r2SCAN run on orthorhombic Mg5CrRh6(101) surface [Immm], outermost layer a half-occupied layer of Rh, subsurface 2 Mg, 2 Rh and MgCr finished: surface relaxation Δz of the outer Rh atoms (relative to the slab center, outward positive) = -0.30 Å
r2SCAN with HSE06 band edges run on SrGa12O19 [P63/mmc], O vacancy, site 6h at 0.82 0.64 0.25 (remark: further charges may be stable; By its imaginary polar vibration the perfect crystal would distort at 0 K, and these numbers are for the undistorted form) finished: luminescence band width at room temperature for capture of a hole by the defect with charge +1 = 0.63 eV
HSE06 run on monoclinic ZrO2 [P21/c], N on O's site next to Ta on Zr's site (remark: N_O–Ta_Zr(+8) may not be converged) finished: total magnetisation (charge state +8) = 0 μB
r2SCAN run on orthorhombic Sc7Te(010) surface [Cmcm], outermost layer 2 Sc, subsurface Sc2Te finished: electron work function = 3.45 eV